Computed values

rhombohedral ordered Mg$_{0.2}$Cd$_{0.4}$Zn$_{0.4}$O [R3m], (10$\bar{1}$0) in-plane biaxial strain of -1% by SevenNet-0+D3(BJ) (machine-learned potential) → E$_{strained}$ − E$_{unstrained}$ 1.263 meV atom⁻¹, average in-plane stress (tensile positive) -1.451 GPa
tetragonal Ag1 C2 Cs1 [P4$_2$/mmc] by DFT-PBEsol → lowest zone-centre optic mode frequency (negative when imaginary) 28.42 cm-1, orientationally averaged electronic relative permittivity ε$_r$,∞ 3.356, direction-averaged n(0) 1.832, optical anisotropy Δn (n$_e$ − n$_o$) -0.220
rhombohedral Al1 C1 Hf2 [R3m] by DFT-r2SCAN → volume 17 Å3/atom
rhombohedral Al4 In3 Sb7 [R3m] by PET-OMat-S (machine-learned potential) → G$_H$ 22.21 GPa, isotropic Young's modulus in the Voigt–Reuss–Hill (VRH) scheme 57.09 GPa, C11 78.15 GPa, C12 30.06 GPa, C13 24.61 GPa, C33 83.91 GPa
tetragonal Co1 V4 Zn1 [P4/mmm] by DFT-PBEsol → volume 13 Å3/atom
tetragonal Ge1 Si1 Ti1 [P4/mmm] by HISS+SOC → N(E) within ~0.2 eV of E$_F$ 0.459 states/eV per atom
tetragonal Ag1 Lu2 Pd1 [P4/mmm] by DFT-HSE06 → theoretical band gap E$_g$ 0.0 eV
monoclinic Pb1 Si5 Sn2 [Cm] by DFT-PBEsol → transverse sound velocity v$_t$ of the polycrystalline aggregate 2.814 km s⁻¹, Debye temperature Θ$_D$ from the average sound velocity 316.3 K
monoclinic Ag2 Br6 Pb1 Sn1 [Cm], (001) in-plane biaxial strain of +2% by DFT-PBEsol → volume 35 Å3/atom
HfTiNi2W2 [Imm2] by DFT-r2SCAN → N(E) within ~0.4 eV of E$_F$ 1.129 states/eV per atom, maximum phonon frequency at Γ (simulation cell) 302.8 cm-1
triclinic Be1 Ge1 Na2 S1 Se3 [P1], (001) in-plane biaxial strain of -1.5% by DFT-PBEsol → ε$_s$ 10
monoclinic Ag1 O2 Pd1 [C2/m] by DFT-HSE06 → theoretical smallest valence-to-conduction band gap at the same k-point 1.958 eV
tetragonal Ba1 P1 Ru1 [P4/nmm] by MACE-MPA-0 (machine-learned potential) → heat of formation -0.9 eV atom⁻¹
Pb6CdTe7 [I4/mmm] by GFN1-xTB (tight binding) → G$_H$ 35.63 GPa, isotropic Young's modulus in the Voigt–Reuss–Hill (VRH) scheme 93.68 GPa, C11 142.5 GPa, C12 118.1 GPa, C13 11.30 GPa, C33 196.6 GPa
hexagonal C1 Cu1 N1 [P6mm], cell parameters taken from AuCN by PBEsol+D3(BJ) → theoretical band gap E$_g$ 0.9 eV
cubic Mo2 Ru1 Ti1 [F$\bar{4}$3m], P = 9 GPa by DFT-HSE06 → theoretical band gap E$_g$ 0.0 eV